First-principles data

At the PET-OMAD-S (machine-learned potential) level, Ge₂PbSi (P-4m2) shows a lowest zone-centre optic mode frequency (negative when imaginary) of 49.61 cm⁻¹. According to GGA-PBEsol, MgAgZn2 (Fm-3m) (at 12 GPa) has a lowest zone-centre optic mode frequency (negative when imaginary) of 157.3 cm⁻¹. At the PET-OMat-S (machine-learned potential) level, C₂SiV (P3m1) shows a lowest zone-centre optic mode frequency (negative when imaginary) of 67.18 cm⁻¹. At the LDA level, Mg₂O₃Zn (I4/mmm) ([100] axis strained uniaxially by -1.6%) shows a lowest zone-centre optic mode frequency (negative when imaginary) of 169.4 cm⁻¹. According to GFN1-xTB (tight binding), Si3Ge2Sn (P3m1) (+3.6% biaxial strain in the (0001) plane) has a lowest zone-centre optic mode frequency (negative when imaginary) of 42.48 cm⁻¹. At the PBEsol+D3(BJ)-ATM level, α-quartz SiO2 (P3221) (+2% biaxial strain in the (0001) plane) shows a lowest zone-centre optic mode frequency (negative when imaginary) of 118.0 cm⁻¹, an orientationally averaged electronic relative permittivity εr,∞ of 2.495, an isotropically averaged refractive index n(λ → ∞) of 1.580 and a double refraction (ne − no) of 0.004. When unstrained SiO2 (quartz, P3121) is measured, the refractive index is 1.544 (at 589 nm, birefringent) and the size of the birefringence is 0.009 (amethyst quartz). When unstrained SiO2 (α-quartz, P3121) is measured, the electronic permittivity is 2.4. At the r2SCAN+rVV10 level, HfSe₂ (P-3m1) (lattice parameters set to HfS₂ values) shows a lowest zone-centre optic mode frequency (negative when imaginary) of 117.2 cm⁻¹. According to PET-OMat-S (machine-learned potential), As₃In₈N₅ (Pm) has a lowest zone-centre optic mode frequency (negative when imaginary) of 38.41 cm⁻¹. According to GGA-PBEsol, IMgPZn (P3m1) (at 4 GPa) has a lowest zone-centre optic mode frequency (negative when imaginary) of 56.24 cm⁻¹. At the LDA level, AlCu (P-6m2) ((0001)-plane biaxial strain: +2.4%, cell clamped out of plane) shows a lowest zone-centre optic mode frequency (negative when imaginary) of 176.0 cm⁻¹. According to GGA-PBEsol, AgAlSSe (R3m) (+3% biaxial strain parallel to (0001)) has a lowest zone-centre optic mode frequency (negative when imaginary) of 46.54 cm⁻¹. At the PET-MAD-S 1.6 (machine-learned potential) level, ordered Ge₀.₈₇₅Si₀.₁₂₅ (Pmm2) (-1.5% biaxial strain parallel to (100)) shows a lowest zone-centre optic mode frequency (negative when imaginary) of 73.89 cm⁻¹. At the SevenNet-0 (machine-learned potential) level, K₂MoO₆Ti (Amm2) shows a lowest zone-centre optic mode frequency (negative when imaginary) of 117.7 cm⁻¹. At the MACE-MPA-0 (machine-learned potential) level, TiGe (P63/mmc) shows a lowest zone-centre optic mode frequency (negative when imaginary) of 85.05 cm⁻¹. At the r²SCAN level, dhcp Al (P63/mmc) (+1% biaxial strain in the (0001) plane) shows a lowest zone-centre optic mode frequency (negative when imaginary) of 97.03 cm⁻¹. At the MACE-MPA-0+D3(BJ) (machine-learned potential) level, Mg2ZnCl6 (C2/m) shows a lowest zone-centre optic mode frequency (negative when imaginary) of 82.61 cm⁻¹. According to SevenNet-l3i5 (machine-learned potential), MoMn3O8 (P2/m) has a lowest zone-centre optic mode frequency (negative when imaginary) of 68.94 cm⁻¹. At the r²SCAN level, As₂Ga₂InSb (P3m1) shows a lowest zone-centre optic mode frequency (negative when imaginary) of 36.39 cm⁻¹. According to GGA-PBEsol, ordered MgSe₀.₇₅Te₀.₂₅ (P3m1) has a lowest zone-centre optic mode frequency (negative when imaginary) of 33.25 cm⁻¹, an orientationally averaged electronic relative permittivity εr,∞ of 5.014 and an isotropically averaged refractive index n(λ → ∞) of 2.239. According to vdW-DF-C09, SrAuAs (P63/mmc) (+3% biaxial strain in the (10-10) plane, other dimensions held) has a lowest zone-centre optic mode frequency (negative when imaginary) of 42.13 cm⁻¹. According to GGA-PBE, O₆SnSrTi₂ (P4/mmm) has a lowest zone-centre optic mode frequency (negative when imaginary) of -172.9 cm⁻¹, an orientationally averaged electronic relative permittivity εr,∞ of 7.585 and an isotropically averaged refractive index n(λ → ∞) of 2.754. According to GGA-PBEsol, ordered Ba₀.₅Ca₀.₅TiO₃ (Fm-3m) (+2% biaxial strain parallel to (110)) has a lowest zone-centre optic mode frequency (negative when imaginary) of -211.5 cm⁻¹. According to PBE+D3(BJ), Al₃As₂P (P3m1) has a lowest zone-centre optic mode frequency (negative when imaginary) of 65.54 cm⁻¹. At the PET-OMat-S (machine-learned potential) level, Pt2Ni2GeSi3 (Pm) shows a lowest zone-centre optic mode frequency (negative when imaginary) of 73.36 cm⁻¹.